| Formula | Space group | System | Method | Remark | Result |
|---|---|---|---|---|---|
| clean Si(001)-(2×1) under −1.5% biaxial strain | - | reaction P (second layer) + Si (top layer) → P (top layer) + Si (second layer) (direct exchange between the top two layers; the two bonded atoms swap places directly, with no adatom or vacancy to help), 2.29 nm² cell | transition-state theory on RPBE//r²SCAN+rVV10 | not checked against measurements; a higher saddle may lie on the way; its electronic state is in doubt | log10 of the rate constant of crossing the barrier in s⁻¹ (400 °C) 4.4; log10 of the rate constant of crossing the barrier in s⁻¹ (600 °C) 6.5; log10 of the rate constant of crossing the barrier in s⁻¹ (800 °C) 7.7; log10 of the rate constant of crossing the barrier in s⁻¹ (1000 °C) 8.6 |
| Si–O bond scission by water in the aqueous phase for silicon oxynitride modeled as the Si(NHSiH3)(OSiH3)(OH)-OSiH3 cluster | - | 3 further explicit waters, in pure water, associative path | ωB97M-V/SMD//B3LYP-D4 | this method missed its lab check | electronic energy of the reactant complex relative to the separated reactants -33.4 kJ/mol; electronic energy of the first transition state relative to the separated reactants (Si-O forms) -7.6 kJ/mol; electronic energy of the first intermediate relative to the separated reactants (adduct) -11.8 kJ/mol; electronic energy of the second transition state relative to the separated reactants (H transfer) 22.1 kJ/mol; electronic energy of the second intermediate relative to the separated reactants (adduct) 9.4 kJ/mol; electronic energy of the third transition state relative to the separated reactants (H transfer) 18.0 kJ/mol |
| the aqueous cleavage of the Ge-H bond of GeH2(SiH3)-H (a cluster model of SiGe) by water | - | 3 further explicit waters, in pure water, direct path with no adduct | PBE0-D3(BJ)/SMD//B3LYP-D4 | this method missed its lab check; the change with temperature is unreliable; ωB97M-V's barriers for Ge and SiGe are far above those from measured etch rates | log10 of the Eyring rate per bond in s⁻¹ (80 °C, in pure water) -14.7; log10 of the Eyring rate per bond in s⁻¹ (160 °C, in pure water) -11.1 |
| YMoC2 | #62 | r2SCAN structure, axes b < a < c | PBEsol | - | ballistic conductance per area (across the (001) plane) 0.385 ×10¹⁵ S/m²; ballistic conductance per area (across the (100) plane) 0.307 ×10¹⁵ S/m²; ballistic conductance per area (across the (010) plane) 0.428 ×10¹⁵ S/m²; ballistic conductance per area (across the (110) plane) 0.405 ×10¹⁵ S/m²; ballistic conductance per area (across the (101) plane) 0.340 ×10¹⁵ S/m²; ballistic conductance per area (across the (011) plane) 0.422 ×10¹⁵ S/m² |
| ordered Hf0.5Zr0.5O2 | #65 | tantalum replacing hafnium (Ta_Hf) | G0W0 from r²SCAN + r²SCAN relaxation energies | spin-orbit coupling matters here, and is left out; less sure for a partly filled d or f shell; the host's gap may be too narrow; not converged with the cell's size; not checked against measurements | transition level above valence band (+1/0) 4.79 eV |
| isolated Rb⁰–Pd⁰ atom pair | - | lowest electronic state found, relative to the separate atoms | scalar-relativistic MP2 | not checked against measurements | interaction energy (1.6 Å apart) 10.82 eV; interaction energy (1.8 Å apart) 3.203 eV; interaction energy (2 Å apart) 0.325 eV; interaction energy (2.2 Å apart) -0.627 eV; interaction energy (2.4 Å apart) -0.937 eV |
| O-site N in amorphous Ga-Zn mixed oxide ([Ga]:[Zn] = 1:5) | - | at an O site originally bonded to Ga at 1.82 Å, Zn at 1.94 Å, Zn at 2.07 Å, Zn at 2.11 Å | HSE06 (relaxed in HSE06) | a learned potential made the glass; not checked against measurements, and a related check on crystals missed; one site in one model; includes a lasting rearrangement of the glass | transition level below conduction band (+1/0) 0.69 eV; transition level below conduction band (0/-1) 1.13 eV; transition level above valence band (+1/-1) 1.68 eV; transition level above valence band (+1/0) 1.90 eV; transition level above valence band (0/-1) 1.45 eV |
| gaseous B(SiCl3)Cl2⁺ | - | doublet, cation of: dichloro(trichlorosilyl)borane | ωB97X-D3(BJ) | - | B-Si distance 2.445 Å; B-Cl distance (center to ligand) 1.669 Å; Cl-B-Cl angle 140 degrees; Cl-B-Si angle 110 degrees |
| non-crystalline In–Ga–Zn oxide with [In]:[Ga]:[Zn] = 5:1:3 | - | O atom (bonded to 1 In and 3 Zn; 3.08 Å from the defect) at an O vacancy (charge +2; the missing O was bonded to 2 In and 2 Zn; nearest metals In at 2.4 Å, Zn at 2.5 Å, Zn at 2.5 Å, In at 2.7 Å and Zn at 3.0 Å) | r²SCAN | such values missed their lab check; a learned potential made the glass | quadrupole coupling C_Q of ¹⁷O 2.02 MHz; field-gradient asymmetry η 0.37 |
| Mo (molybdenum) | #229 | Rh_Mo at the unstable stacking fault along the 1/2[1-11] slip path on (110) | PBEsol on r²SCAN geometries | not checked against measurements | segregation energy (on the site nearest the fault plane, negative if bound) -0.783 eV |
| ZnO (zinc oxide) | - | defect pair of magnesium replacing zinc and a zinc vacancy defect (Mg_Zn–Vac_Zn), charge +1, spin 3/2, about Cs symmetry, nucleus: O with 3 Zn at 2.00 to 2.01 Å, with the most spin, mean of 2 alike | HSE06 | - | isotropic ¹⁷O hyperfine coupling a -17.7 MHz; axial ¹⁷O hyperfine coupling b (A∥ = a + 2b) -41.2 MHz; quadrupole coupling eQVzz/h of ¹⁷O -13.1 MHz; field-gradient asymmetry η 0.00; net spin on the atom (in its Voronoi cell) 0.843 electrons; net s spin on the atom (in its PAW sphere) 0.013 electrons |
| CH3NC(CH3)NCH2* → CH3NC(CH3)NCH* + H* on Al/Rh-terminated RhAl(110) | - | - | r²SCAN+rVV10//rev-vdW-DF2 | not checked against measurements | reaction energy (each species adsorbed separately) 0.07 eV |
| seventh intermediate in the aqueous cleavage of the Si-N bond of Si(NHSiH3)2F-NHSiH3 (a cluster model of silicon nitride) by water (helped by H3PO4) | - | 3 further explicit waters, etchant at 1 mol/L, associative path; at this point: adduct | B3LYP-D4/C-PCM | - | Si-N distance (bond to the leaving group) 2.014 Å; Si-O distance (new bond) 1.683 Å; angle between the new bond and the bond to the leaving group 85 degrees |
| a-HfAl2O5 | - | one H2O molecule, at one cell's lowest site, centred 2.26 Å from the nearest atom of the undisturbed glass, closest contact H to O 1.36 Å | r²SCAN on r²SCAN+rVV10 geometries | not checked against measurements; a learned potential made the glass; for the intact gas, which may also react with the glass | solution energy (from the free gas, negative if bound) -0.29 eV |
| elementary step CH3NCCH2* + O* → CH3NCCH* + OH* on Ru(10-11) | - | - | optB88-vdW//rev-vdW-DF2 | the same calculation in rev-vdW-DF2 missed its lab check | activation barrier from the separately adsorbed reactants 1.53 eV |
| amorphous Ga-Zn oxide (Ga:Zn = 1:1) | - | Zn atom (neighbours O at 1.98, 1.99 and 2.02 Å; H at 1.93 Å; nearest metal Ga at 2.92 Å; 1.77 Å from the defect) at an O vacancy holding one H (charge 0; as H on metal; the missing O was bonded to 2 Ga and 1 Zn; nearest metals Zn at 1.8 Å, Ga at 1.9 Å, Ga at 2.1 Å, Zn at 3.4 Å and Ga at 3.5 Å) | r²SCAN | a learned potential made the glass; this form is never the stable one in HSE06 | net s spin on the atom (in its PAW sphere) 0.014 electrons; net p spin on the atom (in its PAW sphere) 0.013 electrons; net d spin on the atom (in its PAW sphere) 0.013 electrons |